At the rev-vdW-DF2 level, the band of the N-H stretch of weakly hydrogen-bonded NH bonded to two Si (one mode per cell) at the reacting site after the step N-H* + SiMe3(NMe2) → N-SiMe3* + HNMe2 on α-cristobalite SiO2(101) with 4.9 NH2 per nm² (1.6 nm² cell) (remark: not checked against measurements; one of several forms of this termination; the product may have lower forms) shows an infrared intensity (per cell, field normal to the surface) of 4.6 km/mol.

At the DFT (PBEsol) level, the band of the wag of CH2 bonded to C and N (mixed with the umbrella of CH3 bonded to C; 3 modes per cell) at the reacting site after the step Hf(NEtMe)4 → Hf(NEtMe)3* + NEtMe* on pristine Si(100) in the p(2×2) asymmetric-dimer structure (cell area 1.2 nm²) (remark: not checked against measurements; the product may have lower forms) shows an infrared intensity (per cell, field normal to the surface) of 9.1 km/mol.